Simulation summary

We ran DFT-HSE06 on a vacant O site with NH introduced, near the interface of amorphous HfO₂ on amorphous SiO₂ (1.2 Å into the a-HfO₂ from interface 1) (remark: one site in one model; a metastable level; the passivant doesn't stay bonded at the defect; includes a wider rearrangement of the stack; this method missed its lab check) and found that its thermodynamic charge-state transition energy (+3/+2) measured from the valence band top of amorphous HfO₂ is 2.20 eV.